compound	space group	case	method	remark	result
Sr2PdAg	Fm-3m	(110) surface, 13.2 Å film	DFT (PBEsol)	doubtful	density of states within about 0.2 eV of the Fermi energy 0.529 states/eV per atom
beta-Ni₄Mo	-	(100) face, slab thickness = 11.3 Å	r2SCAN meta-GGA	-	density of states within about 0.2 eV of the Fermi energy 0.896 states/eV per atom
Mo₂Ta₅	-	film with its surfaces parallel to the (001) planes, around 14 Å thick, {310} surface in the parent cubic setting, substitutional V on the outermost Ta sites	DFT (PBEsol)	-	density of states within about 0.2 eV of the Fermi energy 0.923 states/eV per atom
Sc4Ga2O	I4/mmm	(100) surface, 8.4 Å film	r2SCAN meta-GGA	-	density of states within about 0.2 eV of the Fermi energy 0.696 states/eV per atom
ZnNiCoGe	F4̄3m	(110) face, slab thickness = 4.0 Å	r²SCAN+rVV10	-	density of states within about 0.2 eV of the Fermi energy 0.436 states/eV per atom; spin polarization near the Fermi level -15.78 %; maximum spin magnetic moment on a single atom 1.752 Bohr magnetons
PtVHf₂	P4/mmm	(110) face, slab thickness = 6.9 Å	r2SCAN meta-GGA	-	density of states within about 0.2 eV of the Fermi energy 0.761 states/eV per atom; spin polarization near the Fermi level -45.96 %; maximum spin magnetic moment on a single atom 2.407 Bohr magnetons
Ta₂TiGe₂	P4/mbm	-	DFT (PBEsol)	-	density of states within about 0.2 eV of the Fermi energy 0.340 states/eV per atom; G_Hill 110.5 GPa; Young's modulus E in the Hill approximation 277.6 GPa; single-crystal elastic constant C11 316.1 GPa; single-crystal elastic constant C12 116.0 GPa; single-crystal elastic constant C13 134.7 GPa
rock-salt zirconium nitride	-	(110) face, slab thickness = 9.7 Å	AM05	-	density of states within about 0.2 eV of the Fermi energy 0.308 states/eV per atom